DFT results

Crystal & Symmetry & Case & expt. & Theory & Remark & Result \\
\hline
MoReSTe$_3$ & P3m1 & - & - & PBE+D3(BJ) & - & crystallographic density D$_x$ 8.914 g/cm³; average nearest-neighbor distance ⟨d$_{NN}$⟩ 2.615 angstrom; unit cell dimension a 3.357 angstrom; lattice parameter c 13.31 angstrom; Mo-site bond length averaged over the 6 nearest neighbours 2.574 angstrom \\
VNb3S4Se4 & P-3m1 & - & - & PBE+D3(BJ) & - & crystallographic density D$_x$ 5.630 g/cm³; average nearest-neighbor distance ⟨d$_{NN}$⟩ 2.491 angstrom; unit cell dimension a 3.344 angstrom; lattice parameter c 23.57 angstrom; Nb-site bond length averaged over the 6 nearest neighbours 2.508 angstrom \\
Ba$_2$ScNbO$_6$ & Pmm2 & - & - & GGA-PBEsol & - & crystallographic density D$_x$ 6.043 g/cm³; average nearest-neighbor distance ⟨d$_{NN}$⟩ 2.146 angstrom; unit cell dimension a 4.092 angstrom; length of lattice vector b 8.250 angstrom; lattice parameter c 4.140 angstrom; Ba-site bond length averaged over the 12 nearest neighbours 2.919 angstrom \\
W$_6$AlSiC$_4$ & P$\bar{6}$m2 & on the lattice of Ti6AlSiC4 & - & LDA & - & theoretical bandgap 0.00 eV \\
CsNaPb$_2$Br$_6$ & P4/mmm & - & - & WC & - & average electron effective mass 0.21 m₀ \\
SnZnO$_2$ & P4mm & at 3 GPa & - & optB88-vdW+U & - & average electron effective mass 0.44 m₀ \\
Au2Ni3Sb2 & Cm & - & - & LDA & - & DOS within ~0.2 eV of E$_F$ 0.550 states/eV per atom \\
TaSiC2 & R3m & - & - & vdW-DF & - & theoretical bandgap 0.00 eV \\
Sc$_8$AlInN$_{10}$ & R$\bar{3}$m & - & - & PET-OMAD-S (machine-learned potential) & - & formation enthalpy -1.77 eV per atom \\
WSTe & P$\bar{6}$m2 & P3m1 order with 30% unlike pairs & - & optB88-vdW & doubtful: it includes the strain energy of another functional's geometry & ΔE relative to the P$\bar{3}$m1 ordered structure (10% unlike pairs) 5.395 meV per atom \\
ThOs$_2$Si$_2$ & I4/mmm & -1.5% uniaxial strain along [001] & - & SevenNet-0 (machine-learned potential) & - & volume 17.5 Å³/atom \\
RbCs$_4$F$_3$Br$_2$ & P4/mmm & - & - & GGA-PBEsol & without LO-TO splitting & highest optical phonon frequency at Γ 208 1/cm \\
zinc-blende BeS & F-43m & - & - & GGA-PBEsol & - & volume 14.2 Å³/atom \\
A-type yttrium oxide & P$\bar{3}$m1 & - & Y2O3 (Ia-3): band gap 5.6 eV (approximate value) & HSE06@PBE & - & theoretical direct band gap 6.077 eV \\
W$_4$SSe$_6$Te & Cm & -0.75% biaxial strain in the (100) plane & - & rev-vdW-DF2 & doubtful & average electron effective mass 0.47 m₀ \\
ScGa$_3$B$_3$ & R3m & - & - & PET-OMat-S (machine-learned potential) & - & volume 16.8 Å³/atom \\